[r2SCAN meta-GGA] TaC (tantalum carbide) [Fm3̄m, #225], vacancy-mediated migration of cadmium, on Ta's site, paired with a vacancy of Ta (remark: this method missed its lab check; an upper bound): activation energy of diffusion at a fixed vacancy concentration = 5.20 eV
[r2SCAN meta-GGA] Ni2Al3 [P-3m1], Zn migration by the vacancy mechanism, on Ni's site, paired with a vacancy of Ni (remark: this method missed its lab check; an upper bound): activation energy of diffusion at a fixed vacancy concentration = 2.85 eV
[RPBE on r2SCAN geometries] AuAl₂ intermetallic [Fm3̄m, #225], vacancy-mediated migration of osmium, on Al's site, paired with a vacancy of Al (remark: the same calculation in r2SCAN missed its lab check): activation energy of diffusion at a fixed vacancy concentration = 0.61 eV
[RPBE on r2SCAN geometries] HfC (hafnium carbide) [Fm3̄m, #225], vacancy-mediated migration of gallium, on C's site, paired with a vacancy of C (remark: the same calculation in r2SCAN missed its lab check): activation energy of diffusion at a fixed vacancy concentration = 2.96 eV
[RPBE on r2SCAN geometries] Ni₃Si (nickel silicide) [Pm3̄m, #221], vacancy-mediated migration of aluminum, on Ni's site, paired with a vacancy of Ni (remark: the same calculation in r2SCAN missed its lab check; an upper bound): activation energy of diffusion at a fixed vacancy concentration = 0.78 eV
[r2SCAN meta-GGA] NbAl₃ intermetallic [I4/mmm, #139], vacancy-mediated migration of tungsten, starting from W on Al's site and a vacancy of Al, whose lowest pair has W moved to Nb's site (remark: this method missed its lab check; an upper bound): activation energy of diffusion at a fixed vacancy concentration = 0.70 eV
[PBEsol on r2SCAN geometries] Ni₂Si (nickel silicide) [Pnma, #62], vacancy-mediated migration of calcium, on Ni's site, paired with a vacancy of Ni, axes b < a < c (remark: the same calculation in r2SCAN missed its lab check; an upper bound): activation energy of diffusion at a fixed vacancy concentration = 1.24 eV
[r2SCAN meta-GGA] NiAl intermetallic [Pm3̄m, #221], vacancy-mediated migration of potassium, on Ni's site, paired with a vacancy of Ni (remark: this method missed its lab check; may not be converged with the cell's size; an upper bound): activation energy of diffusion at a fixed vacancy concentration = 2.59 eV
[r2SCAN meta-GGA] ZrB₂ (zirconium boride) [P6/mmm, #191], vacancy-mediated migration of silver, on Zr's site, paired with a vacancy of Zr (remark: this method missed its lab check; may not be converged with the cell's size): activation energy of diffusion at a fixed vacancy concentration = 4.62 eV
[optB86b-vdW on r2SCAN geometries] MoC (molybdenum carbide) [P6̄m2, #187], vacancy-mediated migration of indium, on C's site, paired with a vacancy of C (remark: the same calculation in r2SCAN missed its lab check; an upper bound): activation energy of diffusion at a fixed vacancy concentration = 2.06 eV
[RPBE on r2SCAN geometries] MoP [P-6m2], Hf migration by the vacancy mechanism, on Mo's site, paired with a vacancy of Mo (remark: the same calculation in r2SCAN missed its lab check; a structure wasn't relaxed in its final electronic state; a saddle isn't fully relaxed): activation energy of diffusion at a fixed vacancy concentration = 3.81 eV
[RPBE on r2SCAN geometries] NbN (niobium nitride) [P6̄m2, #187], vacancy-mediated migration of beryllium, on N's site, paired with a vacancy of N (remark: the same calculation in r2SCAN missed its lab check): activation energy of diffusion at a fixed vacancy concentration = 2.49 eV
[r2SCAN meta-GGA] Ti₃SiC₂ [P6₃/mmc, #194], vacancy-mediated migration of molybdenum, on Si's site, paired with a vacancy of Si (remark: this method missed its lab check): activation energy of diffusion at a fixed vacancy concentration = 1.11 eV
[optB86b-vdW on r2SCAN geometries] Ti₂CN [I4₁/amd, #141], tin–vacancy pair moving on the titanium sublattice, an ordered alloy (remark: the same calculation in r2SCAN missed its lab check): activation energy of diffusion at a fixed vacancy concentration = 4.04 eV
[optB86b-vdW on r2SCAN geometries] Ru₂Al₃ intermetallic [I4/mmm, #139], vacancy-mediated migration of rhenium, on Ru's site, paired with a vacancy of Ru (remark: the same calculation in r2SCAN missed its lab check): activation energy of diffusion at a fixed vacancy concentration = 2.64 eV
[RPBE on r2SCAN geometries] WSi₂ (tungsten silicide) [I4/mmm, #139], vacancy-mediated migration of hafnium, on W's site, paired with a vacancy of W (remark: the same calculation in r2SCAN missed its lab check; may not be converged with the cell's size; an upper bound): activation energy of diffusion at a fixed vacancy concentration = 6.36 eV